compound; space group; method; result
tetragonal La2MgS4; I-42d; r2SCAN meta-GGA; "average La Bader charge 1.91 e; average Mg Bader charge 1.71 e; average S Bader charge -1.38 e"
LaYAl2; Fm-3m; r2SCAN meta-GGA; "La 5d electron count per atom (filled states) 2.5; occupied La 5d band center relative to the Fermi level -2.19 eV; La 4f electron count per atom (filled states) 0.2; occupied La 4f band center relative to the Fermi level -1.10 eV; Y 4d electron count per atom (filled states) 2.0; occupied Y 4d band center relative to the Fermi level -1.92 eV"